Computed values

| compound | symmetry | theory | result |
|---|---|---|---|
| CeFeB4 (cerium iron boride) | Cmmm, #65 | r²SCAN | density 6.59 g/cm^3; signed distance to the hull of all other phases (positive above) 48 meV per atom; crystal binding energy relative to isolated atoms 6.07 eV/atom; density of states at the Fermi energy 0.24 per eV per atom |
| NdMnReO6 | P312 | r2SCAN+U | density 6.63 g/cm^3; signed distance to the hull of all other phases (positive above) 92 meV per atom |
| Fe4NiP (iron nickel phosphide) | Cmcm, #63 | r²SCAN | formation energy -0.12 eV/atom |
| Ag5PS4Cl2 | Amm2, #38 | r²SCAN | elastic shear modulus 9 GPa; Young's modulus E 26 GPa |